Computed values

LaPdAuSn2 (space group P2_1/m), (010) facet, 9.2 Å thick film / PBEsol / surface energy: 1.02 J/m²